{"compound": "amorphous InGaZnO4", "system": "In atom (bonded to 6 O at 2.12 to 2.43 Å), defect-free, quenched sample 6", "method": "r2SCAN with semicore states", "remark": "such values missed their lab check, which had only other elements; a learned potential made the glass; the sign means little, as η is near 1", "quadrupole coupling C_Q of ¹¹⁵In [MHz]": -175}